With HSE06, we obtain for PuLiRb₂F₆ (Fm3̄m, No. 225) a calculated energy gap of 4.0 eV.

With HSE06, we obtain for AlBaSi₅O₂N₇ (P1, No. 1) a calculated energy gap of 5.3 eV.

With HSE06, we obtain for Ag₃IF₂ (C2/m, No. 12) a calculated energy gap of 2.0 eV.

With HSE06, we obtain for CmSiBO₅ (P3₁, No. 144) a calculated energy gap of 6.6 eV.

With r2SCAN, we obtain for Cu₃Ge (Pm3̄m, No. 221) a calculated energy gap of 0.0 eV.

Calculations on C₂₈H₂₈CoN₂O₆ (P1̄, No. 2) with r2SCAN+rVV10 yield a calculated energy gap of 1.3 eV.

Calculations on Cr₅FrTe₈ (C2/m, No. 12) with HSE06 yield a calculated energy gap of 0.0 eV.

With HSE06, we obtain for C₂₆H₃₄N₂O₄ (P1, No. 1) a calculated energy gap of 5.6 eV.